Ca$_2$Cu$_6$P$_5$ [No. 139], neutral P monovacancy (site 3 of 3), supercell size: 26 atoms, reference: pure elements / r2SCAN / defect formation enthalpy ΔH$_f$: 1.7 eV
Hf$_3$Si$_3$N$_8$ [No. 5], Ga on the Si site (site 2 of 2), sublattice concentration 1/6 / MACE-MPA-0 (machine-learned potential) / ΔE$_{sub}$: 1.2 eV
TaRh4Al5 [P4/mmm], Co substituting for Al (site 1 of 3), 1 in 20 / r2SCAN / near-Fermi-level density of states (DOS, window half-width ≈ 0.4 eV): 0.287 states/eV per atom / spin polarisation of the electronic states near the Fermi level: -3.45 % / net spin magnetization integrated over the cell: 2.576 μ_B / maximum spin magnetic moment on a single atom: 2.150 μ_B
Cd$_2$Zn$_6$S$_5$Te$_3$ [No. 156] / B3LYP / computed widest DOS gap near the Fermi level E$_F$: 0.821 eV / computed HOMO-LUMO gap: 0.821 eV
TaW$_4$S$_8$Se$_2$ [No. 8], sheet, 2L / rVV10 / near-Fermi-level density of states (DOS, window half-width ≈ 0.2 eV): 0.265 states/eV per atom
ordered Ge$_{0.2}$Si$_{0.8}$(001) [No. 141], H-capped slab of thickness 13.7 Å / HSE06 / computed E$_g$^dir: 1.523 eV
Bi2Te3-type indium(III) telluride, Cd on the In site, sublattice concentration 1/14 / LDA / near-Fermi-level density of states (DOS, window half-width ≈ 0.4 eV): 0.413 states/eV per atom
ScIrCoGa [F-43m] / r2SCAN / near-Fermi-level density of states (DOS, window half-width ≈ 0.2 eV): 0.225 states/eV per atom / mean magnitude of the group velocity on the Fermi surface: 3.150 10⁵ m/s / Hill-averaged shear modulus G$_H$: 93.04 GPa / aggregate Young's modulus Y (VRH): 239.2 GPa / elastic modulus C$_{11}$: 288.4 GPa / elastic modulus C$_{12}$: 134.5 GPa
Hf$_9$Re$_4$O$_3$ [No. 194], neutral N interstitial, supercell size: 32 atoms, reference: pure elements / PET-OMAD-S (machine-learned potential) (remark: doubtful: a label or description may not fit the structure that was computed) / defect formation enthalpy ΔH$_f$: -3.6 eV
Rb2K2HClBr2 [P2/m] / HSE06 / mean Rb–neighbor distance (6 nearest neighbors): 3.296 Å
PdZn$_3$ [No. 12], neutral N interstitial, supercell of 32 atoms / r2SCAN / max. displacement of host atoms: 0.181 Å
C2CrNb2W [P4mm], neutral carbon vacancy defect (VC) (next to 1 Cr and 5 Nb), 24-atom supercell, elemental reference states / r2SCAN / defect formation enthalpy ΔH$_f$: 1.2 eV
molybdenum borocarbide (Mo$_2$BC) [No. 63], P on the C site, sublattice concentration 1/8 / r2SCAN / near-Fermi-level density of states (DOS, window half-width ≈ 0.4 eV): 0.372 states/eV per atom
ZnVO$_3$(010) [No. 63], d$_{slab}$ = 20.3 Å / r2SCAN+rVV10 / maximum spin magnetic moment on a single atom: 0.787 μ_B
Ca$_2$MnSbO$_6$ [No. 11], Cd on the Mn site, sublattice concentration 1/4 / PBEsol (remark: not the ground state) / net spin magnetization integrated over the cell: 11 μ_B / maximum spin magnetic moment on a single atom: 3.218 μ_B
LaNb2Al4 [I4/mmm] / r2SCAN / a: 7.049 Å / c: 5.467 Å